Within DFT-HSE06, a neutral H vacancy defect (VH) in CsH (space group P6_3/mmc, #194) (supercell size: 36 atoms, chemical potential limit: Cs-rich) (remark: doubtful: it includes the strain energy of another functional's geometry) is found to have a formation energy of 0.50 eV. A neutral Sc vacancy defect (VSc) (site 4 of 4) in Sc5In2AlN8 (space group C222, #21) (pure-element reservoirs, 48-atom supercell) was studied in DFT-HSE06 (remark: doubtful: it includes the strain energy of another functional's geometry), where its formation energy equals 11.02 eV. Within PET-MAD-S 1.6 (machine-learned potential), a neutral In vacancy in Hf6In2N (space group Fm-3m) (36-atom cell, from the pure elements) is found to have a formation energy of 3.50 eV. A neutral Y vacancy defect (VY) in LaYAl2 (space group Fm-3m, #225) (pure-element reservoirs, 32-atom supercell) was studied in r2SCAN+SOC (remark: doubtful), where its formation energy equals 2.40 eV. A neutral Ga vacancy defect (VGa) (site 1 of 5) in Ga5Al3P8 (space group Cm, #8) (pure-element reservoirs, 32-atom supercell) was studied in DFT-PBEsol (remark: doubtful), where its formation energy equals 4.31 eV. Neutral antisite Nb on the Zr sublattice (NbZr) in HfZrNb2N4 (space group P3m1, #156) (pure-element reservoirs, 32-atom supercell) was studied in r2SCAN+SOC, where its formation energy equals 1.12 eV. A neutral Sb vacancy (site 5 of 7) in In2Al6AsSb7 (space group P3m1) (48-atom cell, from the pure elements) was studied in DFT-HSE06 (remark: doubtful: it includes the strain energy of another functional's geometry), where its formation energy equals 4.17 eV. Within BEEF-vdW, a neutral Ag-on-Sr antisite in BaSrAgSb (space group F-43m) (32-atom cell, from the pure elements) (remark: doubtful: it includes the strain energy of another functional's geometry) is found to have a formation energy of 2.06 eV. A neutral Pd vacancy defect (VPd) in Bi2Pd (space group Fm-3m, #225) (supercell size: 24 atoms, chemical potential limit: Pd-rich) was studied in optB88-vdW, where its formation energy equals 0.83 eV. Within MACE-MPA-0 (machine-learned potential), neutral antisite La on the Ag sublattice (LaAg) (next to 6 Ag, 3 Ba, 4 Ca and 1 La) in BaCa2LaAg4 (space group R-3m, #166) (pure-element reservoirs, 32-atom supercell) is found to have a formation energy of 1.73 eV. Within DFT-PBEsol, a neutral vanadium vacancy defect (Va_V) in V3CoGaSe8 (space group R3m, #160) (pure-element reservoirs, 26-atom supercell) is found to have a formation energy of 2.93 eV. Within DFT-r2SCAN, a neutral Cu vacancy defect (VCu) in CuGeF6 (space group P-1, #2) (pure-element reservoirs, 32-atom supercell) (remark: doubtful) is found to have a formation energy of 5.42 eV.